First-principles data

TlAgFe2Cl8 in R-3 / r2SCAN+U+rVV10 / principal component of the electric field gradient at the thallium site -2.37 ×10²¹ V/m² / ηQ(Tl) 0.03 / principal component of the electric field gradient at the silver site -0.86 ×10²¹ V/m² / ηQ(Ag) 0.01 / principal component of the electric field gradient at the iron site 0.57 ×10²¹ V/m² / ηQ(Fe) 0.01
SrMgBiF in P4/nmm / r2SCAN+rVV10 / 6s orbital population per Bi atom (occupied states) 1.8 / occupied Bi 6s band center relative to the valence band maximum -10.42 eV / 6p orbital population per Bi atom (occupied states) 4.9 / occupied Bi 6p band center relative to the valence band maximum -1.78 eV / 2p orbital population per F atom (occupied states) 5.8 / occupied F 2p band center relative to the valence band maximum -6.25 eV